DFT results

Compound, Space group, System, Functional, Remark, Result
monoclinic HfO2, "P2_1/c, no. 14", "chromium dopant on a hafnium site, charge -2, spin 2, about C1 symmetry, nucleus: O with 2 Hf at 1.95 to 1.96 Å, 2.61 Å from the atom with the most spin", DD-PBE0 on HSE06 geometries, -, isotropic ¹⁷O HFCC -5.05 MHz; b(¹⁷O) in A∥ = a + 2b -0.99 MHz; e²qQ/h for ¹⁷O 1.01 MHz; net spin within the atom's Voronoi cell 0.026 electrons
H-covered Si0.5Ge0.5(100)-(2×1) in which both atoms of every dimer carry one H each, -, "reaction Si-H* + SiMe3(NMe2) → Si-SiMe3* + HNMe2 (SiMe3(NMe2) = (dimethylamino)trimethylsilane), 1.22 nm² surface unit cell, gas-phase pressure of 10 Pa", transition-state theory on r2SCAN+rVV10, this method missed its lab check on sticking probabilities; one random arrangement of the alloy; with estimated vibrations, base-10 logarithm of the Arrhenius A factor for reaction from the adsorbed precursor state in s⁻¹ at 250 °C 11.0; log10 of the rate constant from the adsorbed state in s⁻¹ at 250 °C -1.8
"SiO2(0001) (α-quartz, 9.7 geminal silanols/nm²)", -, surface O atom (bonded to 2 Si; 1.5 Å below the surface's top heavy atom; one of 7 alike), r2SCAN on r2SCAN+rVV10 geometries, -, "ground-state QTAIM charge of O -1.62 e; Q_Bader of O (final state, incl. core-hole charge) -0.89 e"
SiC, P63mc, "Al on Si's site at the Si core of the basal 90° Shockley partial, 4H polytype, Burgers vector 1/3⟨1-100⟩, line along ⟨11-20⟩, glide plane (0001), core structure: glide set, with the double-period reconstruction, one defect per 12.3 Å of line", dielectric-dependent r2SCAN hybrid on r2SCAN geometries, the same calculation in r2SCAN missed its lab check in Si, binding energy to the dislocation in charge state -1 (positive = attractive) 0.59 eV